DFT results

the reaction Ru(cyclo[C(CH2CH2)CHCHCHCHCH])(chd)* → Ru(chd)* + cyclo[C(CH2CH2)CHCHCHCHCH]* on Ru(10-15), chd: 1,3-cyclohexadiene | rev-vdW-DF2 (remark: this method puts whole depositions too far uphill; a bond is so stretched that an adsorbate may be little more than its pieces) | energy of reaction with all species adsorbed separately -1.05 eV
amorphous SiBCN with 8% H (modelled as Si28B24N54C8H10), reaction Si-N + H2 → Si-H + H-N of one molecule with one Si-N bond, at one 1.77 Å bond picked as typical, with the attacked Si bonded to 4 N, and the leaving N to 1 B and 2 Si at angles of 110° and 130° to the bond | r2SCAN+rVV10 (remark: this method missed its lab check on reaction energies; the glass is a bond-switching model; other bonds change too; this glass's gap and easiest reactions may be those of defects; the attacked bond doesn't fully break) | energy of reaction from the separated gas molecule and glass, negative when energetically favored 1.05 eV
H-covered Ge(001)-2×1, strained by −3.0% in its plane, reaction H* + H* → H2(g) (recombinative desorption; both atoms leave one Ge atom) with both atoms from the first of two neighbouring top atoms that aren't dimerised (GeH-H and GeH-H), 2.41 nm² cell | HSE06-D3(BJ)//r2SCAN+rVV10 (remark: not checked against measurements) | net reaction energy to the desorbed, separated products 0.89 eV | energy change of reaction up to the adsorbed products 1.01 eV
amorphous HfO2 with 6.7×10¹⁴ OH/cm², reaction O-H* + MoCl5 → O-MoCl4* + HCl at a full inhibitor layer of (dimethylamino)trimethylsilane (bound by SiMe3(NMe2) + H* → SiC3H9* + C2H7N; 2.5 per nm²), less one molecule per cell,, surface cell area 1.19 nm² | HSE06-D3(BJ)//r2SCAN+rVV10 (remark: not checked against measurements; one patch of a glass that a learned potential made) | energy of the separated products relative to the separated reactants -1.70 eV